O-site C in Y2BiO2 (I4/mmm) (1 out of 10) was studied in SevenNet-0 (machine-learned potential), where its substitution energy equals 7.47 eV.
A neutral Li interstitial in Si7C5 (Pm) (24-atom cell, C-rich) was studied in r2SCAN, where its formation energy equals 0.44 eV.
ScNi2Sb (P63/mmc) was studied in HSE06 (remark: doubtful: it includes the strain energy of another functional's geometry), where its formation energy equals -0.69 eV/atom.
Cu4Zn2SiGeS8 (Amm2) was studied in HLE16, where its hole mass (harmonic mean over directions) equals 0.735 m_e.
Ca-site La in CaPdCuZn (R3m) (1 out of 8) was studied in HSEsol, where its density of states within about 0.4 eV of the Fermi level equals 0.346 states/eV per atom.
Within r2SCAN, the (10-11) surface of WB2 (R-3m) (12.3 Å film) is found to have a mean distance to the nearest neighbour of 1.914 Å, a distance between the film's outermost nuclei of 10.45 Å and a shortest distance between two atoms of 1.682 Å.
A slab model of the (0001) surface of MnAu3 (thickness t ≈ 9 Å) was studied in HSE06 (remark: not the ground state), where its calculated band gap equals 0.00 eV.
Within TASK, the (001) surface of cesium bromodiiodide (CsI2Br) (Pnma) (9.7 Å thick film) is found to have an ionization potential of 6.32 eV.
The (10-11) surface of W6Fe7 (R-3m) (4.0 Å film) was studied in r2SCAN (remark: doubtful), where its work function equals 4.36 eV.
Within WC, La-site Ba in MgLa2Si2 (P4/mbm) (1 out of 12) (remark: doubtful: it includes the strain energy of another functional's geometry) is found to have a substitution energy of 1.07 eV.
Within TASK, a neutral Al-on-Mg antisite in MgAl2Se4 (P-42m) (cell size N_atoms = 28) (remark: doubtful: the moment doesn't fit the electron count, so bands are partly filled on this k-mesh) is found to have a net spin moment of the cell of 0.704 μB and a largest spin moment on one atom of 0.029 μB.
Sb-site Pb in Ti4C2SbP (P-6m2) (1 out of 4) was studied in vdW-DF3-opt1 (remark: doubtful: it includes the strain energy of another functional's geometry), where its substitution energy equals 0.39 eV.
Within PBEsol, Ti4H7F (P-43m) is found to have a density of states within about 0.4 eV of the Fermi level of 0.533 states/eV per atom, a spin polarisation near the Fermi level of 19.32 %, a largest spin moment on one atom of 0.356 μB and an energy of mixing from TiH2 and TiF2 in the Fm-3m structure of 89.95 meV/atom.
USeO5 (P21/m) was studied in rVV10, where its calculated smallest direct gap equals 1.991 eV.
A neutral Cu-on-Ga antisite in Ta4CuGa (P4/mcc) (supercell size: 24 atoms, reference: pure elements) was studied in MACE-MPA-0 (machine-learned potential), where its formation energy equals 1.02 eV.
A neutral missing As atom in KAsS3 (P21) (cell size N_atoms = 30) was studied in r2SCAN, where its net spin moment of the cell equals 1 μB and its largest spin moment on one atom equals 0.255 μB.